DFT results

Calculations on MgNa2Cl4 (Cmmm, orthorhombic) with r2SCAN+D3(BJ) yield a mean atomic volume of 23.3 A^3/atom.
With WC, we obtain for ZnGePAs (Cc, monoclinic) a mean atomic volume of 21.1 A^3/atom.
With PET-OMat-S (machine-learned potential), we obtain for Ta3Fe (P4/mmm) a mean atomic volume of 16.4 A^3/atom.
Calculations on Zn3Rh2Ni (P4/mmm, tetragonal) with optB88-vdW yield a mean atomic volume of 13.2 A^3/atom.